First-principles data

Calculations on the gas-phase dissociation MoFCl2⁺ → MoFCl + Cl⁺ with ωB97M-V//ωB97X-D3(BJ) (remark: not checked against measurements) yield a dissociation energy (T = 0 K) of 7.86 eV.
Calculations on aluminum-site titanium in zirconium trialuminide in #139 (Al on 4e sites, Al3Zr prototype (D0_23)) with RPBE (remark: not checked against measurements) yield a formation energy above that of the most favorable Ti site, at the Al-rich extreme where the formation energy of a native defect falls to zero of 2.59 eV, a formation energy above that of the most favorable Ti site, at the Zr-rich extreme where the formation energy of a native defect falls to zero of 0.00 eV and a relative formation energy of Ti (most stable site = 0) at chemical potentials midway between the two limits of 0.96 eV.
Calculations on the etch step *In + *OH + HBr(g) → *In-Br + H2O(g) (HBr turning OH into H2O, with its Br going to In) on OH-covered amorphous InGaZnO4 (6.9 nm⁻²) (1.16 nm² surface cell) with RPBE//r²SCAN+rVV10 (remark: not checked against measurements; one patch of a glass that a learned potential made; the surface is metastable, as it has a lower form) yield a pre-reaction adsorption energy, negative for a bound state of 0.03 eV, a ΔE_r from isolated reactants to desorbed products of -1.04 eV, an energy of the adsorbed products relative to the separated reactants, before desorption of -1.14 eV and an E_des of the gaseous product of 0.09 eV.
Calculations on a freestanding MgO thin film with (110) surfaces and 10 cation layers derived from the Fm-3m rocksalt structure (2×2 surface unit cell, area 50 Å², NH3 adsorbed on both sides, 1 on each) with r²SCAN+rVV10 (remark: not checked against measurements) yield an avg. M–NH2 bond length (surface NH2, bound to 2 cations) of 2.08 Å, an average Bader charge on surface NH2 groups coordinated to 2 metal atoms of -0.80 e, an average bond length of 4-fold coordinated surface O of 2.02 Å, a mean net Bader charge of surface O coordinated to 4 metal atoms of -1.63 e, an avg. M–OH bond length (surface OH, bound to 3 cations) of 2.07 Å and an average Bader charge on surface OH groups coordinated to 3 metal atoms of -0.89 e.
With r2SCAN, we obtain for a Ga atom (bonded to 5 O; to 6 O without the defect; 2.21 Å from the defect) at an O vacancy holding two H (charge +2; as one H on metal and a hydroxyl; the missing O was bonded to 4 Ga; nearest metals Ga at 1.8 Å, Ga at 2.0 Å, Ga at 2.2 Å, Ga at 2.2 Å and Ga at 3.3 Å) in non-crystalline In-Ga oxide of metal composition In:Ga = 1:2 (remark: not checked against measurements; a learned potential made the glass; without the cell's charged background, about 0.2 eV higher per unit of positive charge; with the core hole its sign may differ) an initial-state Ga 1s binding energy relative to the average for gallium in the defect-free film of 0.28 eV and a Ga 1s binding energy shift in the initial-state approximation, relative to the same atom without the defect of 0.40 eV.
Calculations on one Mn atom on suspended single-layer 1T-SnS2 with a closest-spaced pair of V_S, one per face with r²SCAN+rVV10 (remark: not checked against measurements; a lower state that displaces an atom of the sheet isn't counted) yield an energy barrier for passing through the monolayer from its lowest-energy site of 1.96 eV.
With HSE06, we obtain for oxygen-site tellurium in baddeleyite-type hafnia (ground-state configuration in each charge state) (remark: the supercell may bias an open shell's anisotropy; not checked against measurements) a variation in defect formation energy with Fermi level at the top of the valence band, charge state -1, isotropic volume change of -1.5% of 300 meV, a variation in defect formation energy with Fermi level at the top of the valence band, charge state -1, isotropic volume change of +1.5% of -309 meV, a ΔE_form (-2% biaxial strain, (001) plane, q = -1, E_F at VBM) of 1051 meV, a ΔE_form (+2% biaxial strain, (001) plane, q = -1, E_F at VBM) of -974 meV, a change in defect formation energy at -1% strain under uniaxial stress along [100], charge state -1, Fermi level at the VBM of 125 meV and a change in defect formation energy at +1% strain under uniaxial stress along [100], charge state -1, Fermi level at the VBM of -141 meV.
With r²SCAN ΔSCF on HSE06 geometries, we obtain for a Ga atom (bonded to 5 O at 1.88 to 2.12 Å; 5.9 Å into the amorphous InGaZn4O7 from the interface) in a stack of amorphous InGaZn4O7 with an amorphous Al2O3 overlayer (remark: atoms' shifts narrowly missed their lab check; one small model of the interface) a ΔE_B(Ga 2p) referenced to the average line position inside the a-InGaZn4O7 layer of 0.39 eV.
With transition-state theory on RPBE//r²SCAN+rVV10, we obtain for the reaction H* + H* → H2(g) (recombinative desorption) at an adatom and the nearest rest atom (Ge-H and Ge-H) on otherwise clean Si(111)-2×2 with adatoms (1.54 nm² cell) (remark: r2SCAN+rVV10 missed its lab check on barriers; its electronic state is in doubt) a log10 of the rate coefficient for crossing the barrier, in s⁻¹, at 400 °C of 0.5, a log10 of the rate coefficient for crossing the barrier, in s⁻¹, at 600 °C of 3.5, a log10 of the rate coefficient for crossing the barrier, in s⁻¹, at 800 °C of 5.4 and a log10 of the rate coefficient for crossing the barrier, in s⁻¹, at 1000 °C of 6.7.
Calculations on the pre-reaction complex of the gas-phase protolysis BBr3 + N2H4 → BBr2NHNH2 + HBr (in the singlet electronic state) with PW6B95-D3(BJ)//ωB97X-D3(BJ) (remark: not checked against measurements) yield an enthalpy change from the free reactants at 298 K of -132.7 kJ/mol.
With r²SCAN + transition-state theory, we obtain for vacant O site in amorphous In–Ga–Zn oxide (In:Ga:Zn = 1:4:1) (remark: a learned potential made the glass; not checked against measurements) a σ_Ea of the defect diffusion coefficient over samples, charge +2, 100 to 400 °C of 0.37 eV.
With transition-state theory on HSE06-D3(BJ)//r²SCAN+rVV10, we obtain for the reaction O-H* + MoO2(acac)2 → O-MoO2(acac)* + Hacac (MoO2(acac)2 = bis(acetylacetonato)dioxomolybdenum) on amorphous TiO2 with 4.1×10¹⁴ OH/cm² (1.46 nm² surface unit cell, gas-phase pressure of 10 Pa) (remark: r2SCAN+rVV10 missed its lab check on sticking probabilities; a lower path may exist; a lower, reacted state exists; one patch of a glass that a learned potential made; the saddle may be that of another motion; with estimated vibrations) an Arrhenius activation energy at 250 °C, relative to the adsorbed state of 0.85 eV, a log10 of the surface reaction rate constant relative to the adsorbed state, k in s⁻¹, T = 250 °C of 4.7, a log10 of the reverse rate constant in s⁻¹ at 250 °C of 5.8 and a decadic logarithm of the reaction probability per incident molecule at 250 °C of 0.0.